First-principles data

We ran ωB97X-D3(BJ) on the product adduct of the vapor-phase abstraction step WBr5 + GeH3 → WBr4 + GeH3Br (total spin 1) and found that its r(W–Br) of the scissile bond is 2.72 Å, its Mayer bond order for the tungsten–bromine bond that undergoes cleavage in the reaction is 0.40, its Ge–Br separation for the bond created by the reaction is 2.35 Å and its MBO of the Ge–Br bond that forms in the reaction is 0.85.

When the reactant complex of the gas-phase protolysis WBr5 + CH3CH2OH → W(CH3CH2O)Br4 + HBr (doublet) is calculated with ωB97X-D3(BJ), the r(W–Br) of the scissile bond is 2.47 Å, the Mayer bond order for the tungsten–bromine bond that undergoes cleavage in the reaction is 1.03, the r(H–O) of the scissile bond is 0.97 Å, the Mayer bond order for the hydrogen–oxygen bond that undergoes cleavage in the reaction is 0.92, the W–O separation for the bond created by the reaction is 2.25 Å and the MBO of the W–O bond that forms in the reaction is 0.37.